{"compound": "Al8W", "space_group": "I4/mmm, no. 139", "method": "SevenNet-0 (machine-learned potential)", "remark": "doubtful: it relaxed to a cell whose proportions differ from the given one's by over 8%", "volume [Å³ per atom]": 15.9}
{"compound": "CdZnSe2", "space_group": "P3m1", "method": "r²SCAN", "volume [Å³ per atom]": 25.8}